Calculations on a C-on-Si antisite paired with vanadium incorporated on the Si sublattice in 4H-silicon carbide (space group P6₃mc, hexagonal) (4H structure, charge state 0, defect point group C1) with PBEsol at r²SCAN's lattice yield an interatomic distance d_C–C from the defect C, averaged over 4 adjacent C atoms (single-k-point calculation, 96-site supercell) of 1.648 angstrom.